DFT results

Crystal	Space group	Case	Theory	Result	measured
Ge$_2$Sn	P3m1	V$_{Ge}$[0] center (site 7 of 8), 36-atom host supercell, Sn-rich regime	GGA-PBE	defect formation energy 2.25 eV	-
CaBaF$_4$	R$\bar{3}$m	-	GGA-PBE	lattice constant a 4.208 Å; lattice constant c 20.29 Å	-
θ-aluminium oxide	C2/m	(100) slab, 22.9-Å-thick slab	GGA-PBEsol	surface energy 0.77 J/m2	Al2O3 (phase not stated): mean surface energy 0.905 J/m² (face)
Al$_5$NiCo$_4$	P4/m	-	GGA-PBE	lattice constant a 6.406 Å; lattice constant c 2.856 Å	-